First-principles data

According to HSE06, interstitial Ni in alpha-Al2O3 [R-3c] (charge +3, spin 1/2, about Ci symmetry, nucleus: Al with 6 O at 1.80 to 1.98 Å and 1 Ni at 2.28 Å, 2.28 Å from the atom with the most spin, mean of 2 alike) (remark: the isotropic part lacks core polarization) has a principal ²⁷Al hyperfine value (smallest in size) of -1.81 MHz, a principal ²⁷Al hyperfine value (middle in size) of -4.90 MHz and a principal ²⁷Al hyperfine value (largest in size) of -5.56 MHz.

At the HSE06 level, Sc on Al's site next to Ti on Al's site in wurtzite AlN [P63mc] (charge -1, spin 1, about Cs symmetry, nucleus: Al with 4 N at 1.81 to 1.91 Å, 3.18 Å from the atom with the most spin, mean of 2 alike) (remark: the isotropic part lacks core polarization) shows a principal ²⁷Al hyperfine value (smallest in size) of 7.36 MHz, a principal ²⁷Al hyperfine value (middle in size) of 8.15 MHz and a principal ²⁷Al hyperfine value (largest in size) of 9.82 MHz.